Computed values

c-boron arsenide, Ar interstitial (Ar_i) | hybrid DFT (HSE06) | d_min(Ar–B), q = +1 1.87 Å | d_min(Ar–B), q = 0 1.83 Å